Calculated properties

According to GW (G0W0 from PBE), GaAl2P2As (P3m1) has a calculated band gap of 2.07 eV.

According to PBE+U, orthorhombic CsNiZrF7 (Cmcm) has a net magnetization of 0.20 μB per atom.

When SiC (F-43m) is measured, the longitudinal speed of sound is 11.2 km/s (cubic) and the Debye temperature is 1200 K (3C, 300 K). When SiC (phase not stated) is measured, the transverse speed of sound is 7.74 km/s (ceramic, SiC-B grade, density 3.23 g/cm3). According to PBE+D3, 3C-SiC has an isotropic aggregate VP of 12.15 km s⁻¹, a polycrystalline shear wave velocity of 7.689 km s⁻¹ and an elastic-constant Debye temperature TD of 1152 K.

According to PBE0, CuPt-ordered InP0.5As0.5 (+0.5% uniaxial strain parallel to [0001]) has a calculated band gap of 1.22 eV.

At the SCAN level, hexagonal ordered W0.25Mo0.75C (P63/mmc) (-1.2% (0001) biaxial strain) shows a mean density of states in a window of roughly ±0.4 eV centred on EF of 0.307 states/eV per atom.

According to DFT-PBEsol, fluorite-type LuH2 (Fm-3m) (-3% biaxial strain in the (001) plane, other dimensions held) has a mean density of states in a window of roughly ±0.2 eV centred on EF of 0.185 states/eV per atom, an average electron speed at the Fermi level of 7.327 10⁵ m/s, a strain energy Es of 14.32 meV/atom and a mean in-plane normal stress in the tension-positive convention of -7.520 GPa.

At the DFT-PBEsol level, Hf3ZrSe8 (Amm2) (-1% biaxial strain in the (001) plane) shows a strain energy Es of 3.048 meV/atom and a mean in-plane normal stress in the tension-positive convention of -2.112 GPa.

As measured, MgSiP2 (chalcopyrite, I-42d) has a band gap of 2.03 eV (298 K, pseudodirect, E perpendicular to c, photoconductivity). At the PBEsol+D3(BJ) level, MgSiP2 (Pna21) shows a calculated min. direct gap of 1.944 eV.